- GaY3N4 (space group P3m1), neutral N vacancy (site 3 of 4), 32-atom cell: PBE (remark: doubtful) cell spin magnetic moment 0.086 Bohr magnetons, largest on-site spin moment 0.007 Bohr magnetons
- monoclinic Zr4PtPd3SiGe3 (space group Pm, No. 6): PBE theoretical density 9.059 g cm⁻³, mean nearest-neighbour distance 2.617 Å, unit cell dimension a 6.703 Å, b-axis lattice constant 3.971 Å, lattice constant c 7.748 Å, conventional unit-cell parameter β 90.46 deg
- trigonal Si2GeSn (space group P3m1, No. 156), (11-20) facet, H-terminated 8.2 Å slab: PBE z_max − z_min of the non-H nuclei in the slab 6.495 Å, shortest distance between non-H atoms 2.375 Å
- Sn2MoWO10 (space group Pm): r²SCAN (remark: doubtful) CBM effective mass 2.20 m₀